DFT results

At the DFT-PBE level, Ru3Al [Immm] (remark: doubtful: it includes the strain energy of another functional's geometry) shows an enthalpy of formation of -0.13 eV per atom.
According to DFT-PBEsol, As₂Ga₃P [I4̄m2] has an enthalpy of formation of -0.34 eV per atom.